| formula | space group | system | theory | result |
|---|---|---|---|---|
| monoclinic ordered AlP$_{0.75}$As$_{0.25}$ | Pm | - | PET-OMAD-S+D3(BJ) (machine-learned potential) | volume 20 Å3/atom |
| Pb2CuTeO6 | Fm-3m | - | PBEsol | enthalpy of formation -1.0 eV per atom |
| Nb2 Pd1 S6 | - | two-dimensional crystal, +3.6% biaxial strain in its plane | PBE | calculated band-gap energy 0.0 eV |
| V4Co4SnSi3 | P-43m | - | PBE | enthalpy of formation -0.4 eV per atom |